At the r2SCAN meta-GGA level, an O atom (bonded to 2 Ga and 1 Zn; 3.00 Å from the defect) at an O vacancy holding two H (charge +2; as one H on metal and a hydroxyl; the missing O was bonded to 1 Ga and 3 Zn; nearest metals Ga at 1.8 Å, Zn at 1.9 Å, Zn at 2.5 Å, Ga at 3.2 Å and Zn at 3.2 Å) in amorphous Ga-Zn oxide (Ga:Zn = 1:5) (remark: such values missed their lab check; a learned potential made the glass) shows a quadrupole coupling C_Q of ¹⁷O of 4.93 MHz and a field-gradient asymmetry η of 0.53.

According to HSE06 on r2SCAN geometries, an O atom (bonded to 4 In; 3.30 Å from the defect) at an O vacancy holding one H (charge -1; as H on metal; the missing O was bonded to 4 In; nearest metals In at 1.9 Å, In at 1.9 Å, In at 2.2 Å, In at 2.7 Å and In at 3.9 Å) in amorphous oxide with a metal composition of In:Ga:Zn = 4:1:1 (remark: such values missed their lab check; a learned potential made the glass; it may ionize in a larger cell; metals trap two of the electrons, and in HSE06 such forms are almost never as stable as charge +1) has a quadrupole coupling C_Q of ¹⁷O of 2.45 MHz.

At the HSE06 on r2SCAN geometries level, an O atom (bonded to 2 Ga and 1 Zn; 1.53 Å from the defect) at interstitial H (charge +1; as a hydroxyl; nearest metals Zn at 2.3 Å, Ga at 2.3 Å, Zn at 2.4 Å, Ga at 2.6 Å and Ga at 2.6 Å) in Ga-Zn-O in the amorphous phase (Ga:Zn at. ratio 1:1) (remark: such values missed their lab check; a learned potential made the glass) shows a quadrupole coupling C_Q of ¹⁷O of 3.67 MHz.

At the HSE06 on r2SCAN geometries level, an O atom (bonded to 1 In, 1 Ga and 1 Zn; 3.00 Å from the defect) at an O vacancy (charge 0; the missing O was bonded to 1 In and 2 Ga; nearest metals Ga at 1.3 Å, In at 1.9 Å, Ga at 2.0 Å, Zn at 3.3 Å and Ga at 3.4 Å) in amorphous In-Ga-Zn oxide (In:Ga:Zn = 1:4:1) (remark: such values missed their lab check; a learned potential made the glass) shows a quadrupole coupling C_Q of ¹⁷O of 5.41 MHz.

At the LAK on r2SCAN geometries level, an O atom (bonded to 3 Ga; 3.96 Å from the defect) at an O vacancy holding one H (charge +1; as H on metal; the missing O was bonded to 3 Ga; nearest metals Ga at 1.9 Å, Ga at 1.9 Å, Ga at 2.2 Å, Ga at 3.2 Å and Ga at 3.4 Å) in amorphous-phase Ga$_2$O$_3$ (remark: such values missed their lab check; a learned potential made the glass) shows a quadrupole coupling C_Q of ¹⁷O of 5.19 MHz.

At the HSE06 on r2SCAN geometries level, an O atom (bonded to 3 In and 1 Ga; 3.79 Å from the defect) at two interstitial H from a split H2 (charge 0; as one H on metal and a hydroxyl; the metals nearest to either H are In at 1.9 Å, In at 2.0 Å, In at 2.5 Å, In at 2.6 Å and In at 2.7 Å) in amorphous oxide with a metal composition of In:Ga:Zn = 10:1:1 (remark: such values missed their lab check; a learned potential made the glass) shows a quadrupole coupling C_Q of ¹⁷O of 3.09 MHz.

According to LAK on r2SCAN geometries, an O atom (bonded to 1 In and 2 Ga; 3.52 Å from the defect) at interstitial H (charge +1; as a hydroxyl; nearest metals Ga at 2.5 Å, In at 2.6 Å, Ga at 2.6 Å, In at 2.7 Å and In at 2.9 Å) in amorphous In-Ga oxide (In:Ga = 1:2) (remark: such values missed their lab check; a learned potential made the glass) has a quadrupole coupling C_Q of ¹⁷O of 3.01 MHz.

According to LAK on r2SCAN geometries, an O atom (neighbours Ga at 1.81 Å (which has 4 O), Zn at 1.89 Å (4 O), Zn at 1.93 Å (3 O); 3.2 Å from the defect) at an O vacancy holding one H (charge -1; as H on metal; the missing O was bonded to 1 Ga and 3 Zn; nearest metals Zn at 1.7 Å, Ga at 1.8 Å, Zn at 2.1 Å, Zn at 2.1 Å and Ga at 3.4 Å) in amorphous oxide with a metal composition of In:Ga:Zn = 1:3:6 (remark: such values missed their lab check; a learned potential made the glass; it may ionize in a larger cell; metals trap two of the electrons, and in HSE06 such forms are almost never as stable as charge +1) has a quadrupole coupling C_Q of ¹⁷O of 4.77 MHz and a field-gradient asymmetry η of 0.78.

According to r2SCAN meta-GGA, an O atom (bonded to 2 In, 1 Ga and 1 Zn; 3.11 Å from the defect) at an O vacancy (charge +2; the missing O was bonded to 2 In and 1 Ga; nearest metals In at 1.4 Å, In at 2.5 Å, Zn at 2.9 Å, Ga at 3.0 Å and Zn at 3.3 Å) in amorphous oxide with a metal composition of In:Ga:Zn = 5:1:3 (remark: such values missed their lab check; a learned potential made the glass; includes a lasting rearrangement of the glass; the sign means little, as η is near 1) has a quadrupole coupling C_Q of ¹⁷O of -3.73 MHz and a field-gradient asymmetry η of 0.96.

At the LAK on r2SCAN geometries level, an O atom (bonded to 3 In and 1 Ga; 3.74 Å from the defect) at an O vacancy holding two H (charge 0; as two H on metals; the missing O was bonded to 2 Ga and 1 Zn; nearest metals Zn at 1.7 Å, Ga at 1.9 Å, Ga at 2.1 Å, Ga at 3.1 Å and Zn at 3.3 Å) in amorphous oxide with a metal composition of In:Ga:Zn = 1:2:1 (remark: such values missed their lab check; a learned potential made the glass) shows a quadrupole coupling C_Q of ¹⁷O of 1.53 MHz.

According to HSE06 on r2SCAN geometries, an O atom (bonded to 1 In and 3 Zn; 3.83 Å from the defect) at interstitial H (charge +1; as a hydroxyl; nearest metals Zn at 2.3 Å, Ga at 2.6 Å, Ga at 2.7 Å, In at 2.9 Å and Zn at 2.9 Å) in amorphous oxide with a metal composition of In:Ga:Zn = 1:1:4 (remark: such values missed their lab check; a learned potential made the glass; the sign means little, as η is near 1) has a quadrupole coupling C_Q of ¹⁷O of 1.47 MHz.

At the HSE06 on r2SCAN geometries level, an O atom (bonded to 3 In; to 3 In and 1 Zn without the defect; 1.89 Å from the defect) at an O vacancy (charge +2; the missing O was bonded to 4 In; nearest metals In at 2.4 Å, In at 2.5 Å, In at 2.5 Å, In at 2.7 Å and Zn at 3.5 Å) in In-Zn-O in the amorphous phase (In:Zn at. ratio 2:1) (remark: such values missed their lab check; a learned potential made the glass; the sign means little, as η is near 1) shows a quadrupole coupling C_Q of ¹⁷O of -5.17 MHz.

At the r2SCAN meta-GGA level, an O atom (bonded to 2 Ga and 1 Zn; 2.82 Å from the defect) at an O vacancy holding one H (charge +1; as H on metal; the missing O was bonded to 2 In, 1 Ga and 1 Zn; nearest metals Ga at 1.8 Å, Zn at 2.1 Å, In at 2.2 Å, In at 2.5 Å and In at 3.4 Å) in amorphous oxide with a metal composition of In:Ga:Zn = 3:2:1 (remark: such values missed their lab check; a learned potential made the glass) shows a quadrupole coupling C_Q of ¹⁷O of 5.97 MHz and a field-gradient asymmetry η of 0.24.

According to LAK on r2SCAN geometries, an O atom (bonded to 1 In and 3 Zn; 3.55 Å from the defect) at an O vacancy (charge +2; the missing O was bonded to 1 In, 1 Ga and 2 Zn; nearest metals Zn at 2.1 Å, Zn at 2.3 Å, In at 2.4 Å, Ga at 2.4 Å and Zn at 3.3 Å) in amorphous oxide with a metal composition of In:Ga:Zn = 2:1:3 (remark: such values missed their lab check; a learned potential made the glass) has a quadrupole coupling C_Q of ¹⁷O of -3.06 MHz.

According to LAK on r2SCAN geometries, an O atom (bonded to 1 In and 2 Ga at 1.82 to 2.29 Å) in In-Ga-O in the amorphous phase (In:Ga at. ratio 3:1) (pristine, quenched model 5) (remark: such values missed their lab check; a learned potential made the glass) has a quadrupole coupling C_Q of ¹⁷O of 4.05 MHz.

According to LAK on r2SCAN geometries, an O atom (bonded to 1 In and 2 Ga at 1.85 to 2.01 Å) in amorphous In-Ga oxide (In:Ga = 1:5) (defect-free, quenched sample 5) (remark: such values missed their lab check; a learned potential made the glass) has a quadrupole coupling C_Q of ¹⁷O of 4.80 MHz.

According to r2SCAN meta-GGA, an O atom (bonded to 3 In and 1 Zn; 3.14 Å from the defect) at an O vacancy (charge 0; the missing O was bonded to 3 In; nearest metals In at 1.7 Å, In at 1.9 Å, In at 2.0 Å, In at 3.6 Å and Zn at 3.7 Å) in amorphous oxide with a metal composition of In:Ga:Zn = 3:1:1 (remark: such values missed their lab check; a learned potential made the glass) has a quadrupole coupling C_Q of ¹⁷O of 1.61 MHz and a field-gradient asymmetry η of 0.53.

At the LAK on r2SCAN geometries level, an O atom (bonded to 4 In at 2.13 to 2.28 Å) (the lower in coupling of 2 such) in amorphous-phase In$_2$O$_3$ (pristine, quenched model 7) (remark: such values missed their lab check; a learned potential made the glass) shows a quadrupole coupling C_Q of ¹⁷O of -2.15 MHz.

According to HSE06 on r2SCAN geometries, an O atom (bonded to 2 Ga and 1 Zn; 3.43 Å from the defect) at an O vacancy holding two H (charge +2; as one H on metal and a hydroxyl; the missing O was bonded to 2 Ga and 1 Zn; nearest metals Ga at 1.8 Å, Ga at 2.1 Å, Zn at 2.5 Å, Ga at 2.9 Å and Ga at 3.1 Å) in Ga-Zn-O in the amorphous phase (Ga:Zn at. ratio 5:1) (remark: such values missed their lab check; a learned potential made the glass) has a quadrupole coupling C_Q of ¹⁷O of -5.74 MHz.

At the r2SCAN meta-GGA level, an O atom (bonded to 2 Ga and 2 Zn; to 2 Ga and 1 Zn without the defect; 3.79 Å from the defect) at an O vacancy (charge +2; the missing O was bonded to 2 Ga; nearest metals Ga at 1.6 Å, Ga at 2.7 Å, Zn at 2.8 Å, Ga at 3.1 Å and In at 3.5 Å) in amorphous oxide with a metal composition of In:Ga:Zn = 1:3:2 (remark: such values missed their lab check; a learned potential made the glass; includes a lasting rearrangement of the glass) shows a quadrupole coupling C_Q of ¹⁷O of 1.46 MHz and a field-gradient asymmetry η of 0.45.

According to LAK on r2SCAN geometries, an O atom (bonded to 4 Zn; 2.71 Å from the defect) at interstitial H (charge +1; as a hydroxyl; nearest metals Zn at 2.2 Å, Zn at 2.4 Å, Zn at 2.6 Å, Zn at 2.7 Å and In at 2.8 Å) in amorphous In-Zn oxide (In:Zn = 1:5) (remark: such values missed their lab check; a learned potential made the glass) has a quadrupole coupling C_Q of ¹⁷O of -2.74 MHz.

According to HSE06 on r2SCAN geometries, an O atom (bonded to 2 Ga and 1 Zn; 3.37 Å from the defect) at interstitial H (charge -1; as a hydroxyl; nearest metals Ga at 2.5 Å, Zn at 2.6 Å, Ga at 2.7 Å, Zn at 2.7 Å and Zn at 2.9 Å) in Ga-Zn-O in the amorphous phase (Ga:Zn at. ratio 2:1) (remark: such values missed their lab check; a learned potential made the glass; metals trap two of the electrons; includes a lasting rearrangement of the glass) has a quadrupole coupling C_Q of ¹⁷O of 4.46 MHz.

At the r2SCAN meta-GGA level, an O atom (bonded to 2 In and 2 Ga; 2.88 Å from the defect) at interstitial H (charge -1; as a hydroxyl; nearest metals Ga at 2.5 Å, In at 2.7 Å, In at 2.8 Å, In at 3.0 Å and In at 3.1 Å) in In-Ga-O in the amorphous phase (In:Ga at. ratio 2:1) (remark: such values missed their lab check; a learned potential made the glass; it may ionize in a larger cell; metals trap two of the electrons, and in HSE06 such forms are almost never as stable as charge +1; includes a lasting rearrangement of the glass) shows a quadrupole coupling C_Q of ¹⁷O of 1.83 MHz and a field-gradient asymmetry η of 0.74.

At the r2SCAN meta-GGA level, an O atom (bonded to 2 In and 1 Ga; 3.24 Å from the defect) (the lower in coupling of 2 such) at an O vacancy (charge +2; the missing O was bonded to 1 In and 2 Ga; nearest metals In at 2.4 Å, Ga at 2.9 Å, In at 3.3 Å, Ga at 3.4 Å and Ga at 3.5 Å) in In-Ga-O in the amorphous phase (In:Ga at. ratio 1:1) (remark: such values missed their lab check; a learned potential made the glass; includes a lasting rearrangement of the glass) shows a quadrupole coupling C_Q of ¹⁷O of 5.57 MHz and a field-gradient asymmetry η of 0.53.

According to HSE06 on r2SCAN geometries, an O atom (bonded to 1 Ga and 3 Zn; 2.86 Å from the defect) at an O vacancy holding two H (charge 0; as two H on metals; the missing O was bonded to 1 Ga and 3 Zn; nearest metals Ga at 1.8 Å, Zn at 2.1 Å, Zn at 2.2 Å, Zn at 3.1 Å and Zn at 3.2 Å) in Ga-Zn-O in the amorphous phase (Ga:Zn at. ratio 1:2) (remark: such values missed their lab check; a learned potential made the glass; includes a lasting rearrangement of the glass) has a quadrupole coupling C_Q of ¹⁷O of -3.04 MHz.

At the r2SCAN meta-GGA level, an O atom (bonded to 4 In; 3.54 Å from the defect) at an O vacancy with one H 3.4 Å away (charge -1; as H on metal; the missing O was bonded to 3 In and 1 Zn; the metals nearest to the vacant site are In at 1.7 Å, In at 2.0 Å, In at 2.4 Å, In at 2.5 Å and Zn at 3.7 Å) in amorphous In-Zn oxide (In:Zn = 5:1) (remark: such values missed their lab check; a learned potential made the glass; the structure isn't a minimum in HSE06; it may ionize in a larger cell; metals trap two of the electrons, and in HSE06 such forms are almost never as stable as charge +1) shows a quadrupole coupling C_Q of ¹⁷O of 3.18 MHz and a field-gradient asymmetry η of 0.27.

At the r2SCAN meta-GGA level, an O atom (bonded to 2 In and 2 Ga; 3.34 Å from the defect) at an O vacancy (charge 0; the missing O was bonded to 1 In, 1 Ga and 1 Zn; nearest metals Ga at 1.6 Å, Zn at 1.6 Å, In at 1.9 Å, Ga at 3.5 Å and Ga at 3.6 Å) in InGaZnO$_4$ (amorphous, quench rate = 3 K/ps) (remark: such values missed their lab check; a learned potential made the glass) shows a quadrupole coupling C_Q of ¹⁷O of 2.23 MHz and a field-gradient asymmetry η of 0.63.

According to LAK on r2SCAN geometries, an O atom (bonded to 2 In and 1 Zn at 1.88 to 2.16 Å) in amorphous oxide with a metal composition of In:Ga:Zn = 2:3:1 (pristine, quenched model 5) (remark: such values missed their lab check; a learned potential made the glass) has a quadrupole coupling C_Q of ¹⁷O of 2.55 MHz.